Sc-Au-Tl compound Sc2AuTl in No. 123 by mBEEF → volume per atom 21 Å^3/atom
Hg7Se6Te in No. 160 by PBEsol → volume per atom 30 Å^3/atom